Calculated properties

Task: estimate the r2SCAN+rVV10 result for the band of the O-H stretch of OH bonded to Si (one mode per cell) at the reacting site before the step O-SiMe3* + MgCp2 → O-Mg(C5H5)* + Si(C5H5)Me3 (earlier: SiMe3(NMe2) binds at O-H and loses NMe2 as HNMe2) on OH-terminated α-cristobalite SiO₂(101) with 4.9 single Si-OH groups per nm² (cell area 1.6 nm²) (remark: such values missed their lab check in r2SCAN+rVV10).
Answer: harmonic frequency 3783 cm^-1, 0→1 transition wavenumber (Morse oscillator estimate) 3594 cm^-1 and harmonic wavenumber with deuterium substituted for hydrogen 2755 cm^-1

Task: estimate the ωB97M-V/SMD//B3LYP-D4 with no outer waters and a literature proton hydration energy result for the deprotonation of [Y(C₂H₃O₂)(H₂O)₆]²⁺ in water to give [Y(C₂H₃O₂)(OH)(H₂O)₅]⁺ and H⁺ (ligand, in any protonation state: acetate) (remark: this method missed its lab check; the method's mean absolute error on like measurements is 4.1 log units).
Answer: dissociation constant (pKa, 25 °C) 7.1 and ΔG° of reaction at 25 °C 40.4 kJ/mol

Task: estimate the HSE06//r2SCAN+rVV10 result for initially clean rutile SnO₂(110) with 4.7 O atoms per nm² each replaced by 2 Br atoms (1.29 nm² surface cell) (remark: sensitive to the slab's thickness).
Answer: shift of the vacuum level from the unmodified surface, relative to the potential deep in the slab -0.77 eV

Task: estimate the HSE06 result for a Co dopant on a Ti site (Co_Ti) in rutile (titanium(IV) oxide) (net spin moment: 2 μB for charge +1, 1 μB for charge 0) (remark: one charge is never the lowest (negative U); the same atoms are lower as another defect; depends on the cell's size; such values missed their lab check).
Answer: effective phonon energy at charge +1, +1/0 configuration coordinate 24 meV, relaxation energy in charge state 0, from the equilibrium geometry of charge state +1 1.17 eV, electron–phonon coupling strength (Huang–Rhys factor) in charge state 0, from the geometry of charge state +1 42, effective phonon energy at charge 0, +1/0 configuration coordinate 23 meV and spectral width of the emission at T = 0 K (e⁻ capture, initial q = +1) 0.45 eV

Task: estimate the rev-vdW-DF2 result for the band of the bend of NH bonded to three Al (the lower in wavenumber of 2 such; 3 modes per cell) at the reacting site before the step O-H* + MoO2Cl2 → O-MoO2Cl* + HCl on AlN(101̄0) fully covered with Al–OH and N–H groups (one adsorbate per top-layer Al or N) (cell area 0.9 nm²).
Answer: intensity-weighted average harmonic wavenumber 941 cm^-1

Q: What does r2SCAN give for an O atom (bonded to 2 In, 1 Ga and 1 Zn; 3.59 Å from the defect) at an O vacancy holding one H (charge -1; as H on metal; the missing O was bonded to 3 In and 1 Zn; nearest metals In at 1.6 Å, In at 2.0 Å, Zn at 2.1 Å, In at 2.7 Å and In at 3.4 Å) in In-Ga-Zn oxide (amorphous, 5:1:3 metal atomic ratio) (remark: such values missed their lab check; a learned potential made the glass; it may ionize in a larger cell; metals trap two of the electrons, and in HSE06 such forms are almost never as stable as charge +1)?
A: The NQCC C_Q for ¹⁷O is 3.81 MHz and the quadrupolar asymmetry parameter ηQ is 0.52.

Q: What does PBEsol on HSE06 geometries give for Mn on Ga's site next to Sc on Ga's site in wurtzite GaN (space group P63mc) (charge -1, spin 5/2, about Cs symmetry)?
A: The combined contribution of all gallium atoms to the net spin magnetisation is 0.17 electrons, the combined contribution of all manganese atoms to the net spin magnetisation is 4.31 electrons, the combined contribution of all nitrogen atoms to the net spin magnetisation is 0.48 electrons and the combined contribution of all scandium atoms to the net spin magnetisation is 0.04 electrons.

Task: estimate the optB88-vdW//rev-vdW-DF2 result for HCOOH* → HCO* + OH* on CH₂CHCHCH₂/Ru(0001) (CH₂CHCHCH₂ precoverage = 2.0 nm⁻²) (surface cell area 1.02 nm²) (remark: the same calculation in rev-vdW-DF2 missed its lab check on clean surfaces' barriers; any barrier to entering the layer is left out).
Answer: apparent activation energy relative to the gas-phase reactant -0.61 eV

Q: What does r2SCAN+rVV10 give for adsorption system of W(CO)₆ on hydroxylated HfO₂(001) (monoclinic phase), 7.6 bridging OH nm^-2 (molecularly adsorbed at 0.95 per nm²) (remark: not checked against measurements)?
A: The adsorption energy E_ads (negative = exothermic) is -0.76 eV.

Q: What does r2SCAN with a full core hole give for an O atom (neighbours Zn at 1.92 Å (which has 4 O), Zn at 1.95 Å (4 O), In at 2.09 Å (6 O); 3.96 Å from the defect) at an O vacancy (charge 0; the missing O was bonded to 2 In and 2 Zn; nearest metals In at 1.5 Å, Zn at 1.9 Å, In at 2.6 Å, Zn at 3.0 Å and Zn at 3.0 Å) in amorphous indium zinc oxide with an atomic In:Zn ratio of 1:2 (broadened by 1 eV, energy scale aligned to the experimental peak of ZnO) (remark: not checked against measurements; a learned potential made the glass)?
A: The O K-edge absorption intensity at the top of peak 1 of 3 (as a cross section) is 0.92 Mb, the O K-edge XAS intensity at the top of peak 2 of 3 (as a cross section) is 0.69 Mb and the σ_peak (O K-edge XAS, peak 3 of 3) is 0.47 Mb.

Task: estimate the r2SCAN ΔSCF result for C on O's site next to S on O's site in β-Ga2O3 (space group C2/m) (charge 0, on the O site with 3 Ga at 1.84 to 1.94 Å, atom: C with 1 S at 1.78 Å and 3 Ga at 1.93 to 1.98 Å, part of the defect) (remark: such values missed their lab check; less sure, as charge may have moved towards the hole).
Answer: C 1s core-level binding energy shift relative to interstitial C in charge state +4 -8.96 eV and final-state screening term in ΔEB(C 1s) relative to C_i(q = +4) -1.00 eV

Task: estimate the optB88-vdW//rev-vdW-DF2 result for the reaction Co(CH2CHCH2)(CO)3* → Co(CH2CHCH)(CO)3* + H* on Si-terminated CoSi2(111) precovered with 6.1 CH2CHCH2 per nm² (1.49 nm² cell) (remark: the same calculation in rev-vdW-DF2 missed its lab check on clean surfaces' barriers; the surface itself rearranges).
Answer: reaction barrier measured from the adsorbed reactant 2.26 eV and apparent activation energy relative to the gas-phase reactant 1.61 eV